Calculated properties

| Compound | Symmetry | System | Functional | Remark | Result |
|---|---|---|---|---|---|
| GeSi3 | P-4m2 | interstitial Pd, an ordered alloy | r2SCAN with HSE06 band edges | a lower state may be missing; a further charge may be stable; this method missed its lab check | only stable charge 0.00 e |
| Al$_7$ScN$_8$ | Cm, monoclinic | substitutional Fe impurity at the Sc site, ordered compound, μ$_i$ set to the pure elements | HSE06 | a hybrid suits this metal reservoir poorly; not checked against measurements | formation energy with Fermi level in mid gap 2.87 eV; most stable charge with Fermi level in mid gap 0.00 e; formation energy with Fermi level at valence band top (charge +2) 2.06 eV; formation energy with Fermi level at valence band top (charge +1) 2.19 eV; formation energy with Fermi level at valence band top (charge 0) 2.87 eV; formation energy with Fermi level at valence band top (charge -1) 6.44 eV |